First-principles data

At the DFT-r2SCAN level, Ca₂Cd₂ZnO₅ [R3̄m, rhombohedral] shows a density of 5.96 g/cm³, an energy above competing phases of 56 meV/atom and a cohesive energy of 4.27 eV/atom.
At the DFT-r2SCAN level, NbNiB [Cmcm] shows a density of 8.11 g/cm³, a cohesive energy of 6.35 eV/atom and a states at Fermi level of 0.41 per eV per atom.
At the DFT-r2SCAN level, BaPbTi₂O₆ [P4mm, tetragonal] shows a density of 6.84 g/cm³, an energy above competing phases of 6 meV/atom and a cohesive energy of 6.08 eV/atom.
At the r²SCAN+rVV10 level, TlSn₂As₂ [R3̄m, rhombohedral] shows a density of 7.38 g/cm³, an energy above competing phases of -12 meV/atom, a cohesive energy of 3.20 eV/atom and a states at Fermi level of 0.25 per eV per atom.